Computed values

clean Ru(0001) single-crystal surface, ordered monolayer of the thiol C11H24S (R-SH → RS* + ½ H2, R = undecyl), surface density 4.54 molecules per nm², 2 in each cell / r²SCAN+rVV10 on rev-vdW-DF2 geometries (remark: this kind of calculation missed its lab check; such changes were mostly too negative) / coating-induced work function change -2.32 eV
bare α-Al2O3(0001), ordered monolayer of the carboxylic acid C13H23F3O2 (R-COOH → RCOO* + H*, R = 12,12,12-trifluorododecyl, H* on a surface anion), 2.56 molecules per nm², 1 per cell / optB88-vdW on rev-vdW-DF2 geometries (remark: this kind of calculation missed its lab check; such changes were mostly too negative) / coating-induced vacuum level shift without band bending -1.01 eV